Calculated properties

Within DFT-LDA, a neutral Si-site vacancy (V_Si) (site 1 of 2) in SnSi3O8 (Immm) (36-site supercell) (remark: doubtful: the moment doesn't fit the electron count, so bands are partly filled on this k-mesh) is found to have a net spin magnetization integrated over the cell of 3.789 μ_B and a largest local spin magnetic moment μ_spin of 0.351 μ_B.
A substitutional Al impurity at the Pb site (Al_Pb) in a sheet of lead monoxide (x_Al = 25%) was studied in MS2, where its net spin magnetization integrated over the cell equals 1 μ_B and its largest local spin magnetic moment μ_spin equals 0.157 μ_B.
A neutral Hf-site vacancy (V_Hf) (site 1 of 2) in Hf2Zr2C3 (R3m) (supercell size: 28 atoms, reference: pure elements) was studied in PET-MAD-S 1.6 (machine-learned potential), where its formation energy E_f equals 7.02 eV.
A neutral Mo vacancy in HfMo2 (Fd-3m) (24-atom cell) was studied in GGA-PBE, where its N(E) within ~0.4 eV of EF equals 0.765 states/eV per atom.
Within PBE+D3(BJ), a 2D sheet of TiAsCl (P3m1) (1 monolayer) is found to have a cleavage energy Ecl of 0.43 J m-2.
Within r2SCAN meta-GGA, a 2D sheet of 1T-TiSSe (P3m1) (1 monolayer) (remark: doubtful) is found to have a workfunction of 5.50 eV.
A 2D sheet of ferrous selenide (P4/nmm) (4-layer-thick film) was studied in DFT-LDA (remark: doubtful), where its N(E) within ~0.2 eV of EF equals 0.740 states/eV per atom.
Within GGA-PBE, AuCuSn2 (Pnnm) is found to have a volume per atom of 21.6 A^3/atom.
A neutral Zn-site vacancy (V_Zn) in Mg2Cu3Zn (R-3m) (supercell size: 24 atoms, reference: pure elements) was studied in DFT-LDA (remark: doubtful: it includes the strain energy of another functional's geometry), where its formation energy E_f equals 2.15 eV.
A substitutional Al impurity at the Sn site (Al_Sn) (site 1 of 3) in Sn3GeO8 (Pmmm) (1 in every 6 substituted) was studied in GGA-PBEsol, where its unit-cell edge length a equals 3.103 angstrom, its lattice constant b equals 6.563 angstrom, its length of lattice vector c equals 6.607 angstrom, its average distance from the dopant site to its 6 nearest neighbors equals 1.964 angstrom and its volume change per atom equals -2.908 %.
Within revPBE, a neutral Ni-site vacancy (V_Ni) in RuNiGe4 (R-3m) (24-site supercell) is found to have a N(E) within ~0.4 eV of EF of 0.528 states/eV per atom.
Within GGA-PBEsol, Sc4InN5(1 1 0) (I4/mmm) (9.0 Å thick film) is found to have a CBM depth below vacuum of 3.08 eV.
Within GGA-PBEsol, WTa (Ama2) is found to have a ΔEf of 0.09 eV per atom.
Within GGA-PBEsol, the (010) surface of TaNb (Cmmm) (13.9 Å film) is found to have an average nearest-neighbor distance of 2.782 angstrom, an extent of the slab's atomic coordinates along the surface normal of 11.43 angstrom and a shortest interatomic distance of 2.758 angstrom.
Within PBE+D3(BJ), a 2D sheet of Sn2Pt2S7Se (Cm) (1 monolayer) is found to have a ΔEf of -0.40 eV per atom.
Within MACE-MPA-0 (machine-learned potential), CoIr (C2/m) is found to have a volume per atom of 12.8 A^3/atom.